With HISS, we obtain for near-interface O interstitial in the m-HfO$_{2}$(001)/a-SiO$_{2}$ stack (5.1 Å into the monoclinic HfO2 from interface 2, bonded to 3 Hf + 1 O at charge +2, bonded to 3 Hf at charge -2) (remark: one site in one model; the defect moves or rebonds away from this site; the same calculation in HSE06 missed its lab check) a (0/-2) charge transition level above the VBM of monoclinic HfO$_{2}$ of 2.38 eV.